First-principles data

* the reaction BI* → B* + I* on Mo(110): optB88-vdW//rev-vdW-DF2 (remark: the same calculation in rev-vdW-DF2 missed its lab check; no saddle was found on the path) energy barrier of the proposed pathway from the adsorbed reactant 0.00 eV